At the r²SCAN level, F_{i} in Re (P63/mmc) (most favorable position, F 4-fold coordinated by Re) shows a minimum F-Re distance of 2.01 Å and a shortest distance from F to any Re site of the undistorted host lattice of 1.50 Å.